Crystal, Space group, Theory, Elastic stiffness C11 [GPa], Elastic stiffness C12 [GPa], Elastic stiffness C13 [GPa], Elastic stiffness C22 [GPa], Elastic stiffness C23 [GPa], Elastic stiffness C33 [GPa]
Sr3Pd2Sn7, Cmmm, r²SCAN, 90.6, 45.6, 34.6, 101, 36.3, 80.8